Simulation summary

- the aqueous cleavage of the Si-N bond of SiCl(OH)2-NHSiH3 (a cluster model of nitride with leftover Cl) by HF with HCl, 3 further explicit waters, etchant at 1 mol/L, its parts already together, associative path: PBE0-D3(BJ)/SMD//B3LYP-D4 (remark: this method missed its lab check) Gibbs energy of the reactant complex relative to the separated reactants (25 °C) 13.4 kJ/mol, Gibbs energy of the first transition state relative to the separated reactants (Si-F forms, 25 °C) 43.8 kJ/mol, Gibbs energy of the intermediate relative to the separated reactants (adduct, 25 °C) -20.9 kJ/mol, Gibbs energy of the second transition state relative to the separated reactants (Si-N breaks, 25 °C) 3.7 kJ/mol, Gibbs energy of the product complex relative to the separated reactants (25 °C) -65.2 kJ/mol
- ZrSi2 [Cmcm], Mg migration by the interstitial mechanism, axes c < a < b: optB86b-vdW on r²SCAN geometries (remark: not checked against measurements) migration barrier (within the (010) plane) 1.24 eV, migration barrier (in all three dimensions) 1.96 eV, solution energy at the highest saddle (against bulk Mg) 4.48 eV